crystal; space group; system; theory; work function [eV]
NbTlS₂ (0001); P6̄m2; -; r2SCAN meta-GGA; 2.90
ZnCa₂Si₃ (110); Fmmm; -; r2SCAN meta-GGA; 3.78
Pd₄SrSb₂ (210); P4₂/mnm; -; r2SCAN meta-GGA; 3.54
Fe7Ge; I4/mmm; (116) surface; r2SCAN meta-GGA; 4.53
Mg2PtGa; P63/mmc; (10-10) surface; r2SCAN meta-GGA; 3.80
Zr4SiC3; P63/mmc; (10-12) surface; r2SCAN meta-GGA; 3.39
Sc3ZrN3; C2/m; (102) surface; r2SCAN meta-GGA; 2.60
Bi₃Sc₄Se (201); Cmmm; -; r2SCAN meta-GGA; 3.77
C15 Zn₂Zr (311); Fd3̄m; -; r2SCAN meta-GGA; 3.95
ReTi₂ (0001); P3̄m1; -; r2SCAN meta-GGA; 3.57
In₅Te₃ (101); Cmcm; -; r2SCAN+rVV10; 4.32
Sc₂GeTe (101̄4); R3̄m; -; r2SCAN+rVV10; 4.26
NiLaSi₂ (001); Cmcm; without spin polarization; r2SCAN meta-GGA; 3.73
Sr3Ge2N2; P21/m; (30-1) surface; r2SCAN meta-GGA; 2.89
Ta₆O (010); C2/m; -; r2SCAN meta-GGA; 3.60
Ti3Si; P42/n; (211) surface; DFT (PBEsol); 4.23